{"formula": "Σ27(115) CSL boundary in copper with an interstitial S atom in void 1", "xc": "PET-MAD (a learned potential)", "average segregation energy per defect [eV]": -0.161, "grain boundary energy [J/m²]": 0.622, "excess volume ΔV/A [Å]": 1.12}
{"formula": "a Σ9(221) grain boundary in Cu with C in hole 3, in a 2-fold cell", "xc": "PET-MAD (a learned potential)", "average segregation energy per defect [eV]": -0.546, "excess volume ΔV/A [Å]": 0.326}
{"formula": "Σ5(310) boundary in tungsten containing a tight-site vacancy and boron in interstice 1", "xc": "PET-MAD (a learned potential)", "average segregation energy per defect [eV]": -2.07, "grain boundary energy [J/m²]": 1.17, "excess volume ΔV/A [Å]": 0.984}
{"formula": "a Σ5(310) grain boundary in Co with P in hole 1 and B in hole 3", "xc": "PET-OMATPES (a learned potential)", "average segregation energy per defect [eV]": -1.88, "grain boundary energy [J/m²]": -1.63, "excess volume ΔV/A [Å]": 0.845}
{"formula": "Ir Σ11(113) grain boundary with C at interstitial site 1", "xc": "PET-MAD (a learned potential)", "average segregation energy per defect [eV]": -0.26, "grain boundary energy [J/m²]": 0.116, "excess volume ΔV/A [Å]": 0.517}
{"formula": "a Σ3(112) grain boundary in W with C in hole 1 and B in hole 3 and S for its roomy atom, in a 2-fold cell", "xc": "PET-MAD (a learned potential)", "average segregation energy per defect [eV]": -1.62, "excess volume ΔV/A [Å]": 1.10}
{"formula": "Rh Σ11(113) grain boundary with P substituted at the tight site", "xc": "DFT (r2SCAN)", "average segregation energy per defect [eV]": -0.895, "grain boundary energy [J/m²]": -0.693, "excess volume ΔV/A [Å]": 1.12, "specific resistance [fΩ m²]": 0.5851}
{"formula": "S-decorated Mo Σ5(310) grain boundary (one S atom in each of interstitial voids 1 and 2)", "xc": "PET-MAD (a learned potential)", "average segregation energy per defect [eV]": -2.13, "excess volume ΔV/A [Å]": 1.78}
{"formula": "(11-23) GB in Ru with C inserted in interstice 2", "xc": "PET-MAD (a learned potential)", "average segregation energy per defect [eV]": -1.20, "excess volume ΔV/A [Å]": 0.404}
{"formula": "(10-11) grain boundary in ruthenium doped substitutionally with chlorine at the site of small local atomic volume", "xc": "LDA (Quantum ESPRESSO, on a learned potential's structure)", "average segregation energy per defect [eV]": -1.86}
{"formula": "Ru (10-11) GB with V_Ru (tight site)", "xc": "PET-MAD (a learned potential)", "average segregation energy per defect [eV]": -1.06, "grain boundary energy [J/m²]": 1.85, "excess volume ΔV/A [Å]": 0.396}
{"formula": "Mo Σ17(334) boundary (O in interstitial void no. 1)", "xc": "PET-MAD (a learned potential)", "average segregation energy per defect [eV]": -2.25, "grain boundary energy [J/m²]": 0.552, "excess volume ΔV/A [Å]": 0.300}